DFT results

rev-vdW-DF2 predicts that ordered ZrS0.5Se1.5 (P-3m1) (ordered, space group P-3m1, 12% unlike pairs) has a ΔE vs. P3m1 order of -0.210 meV per atom.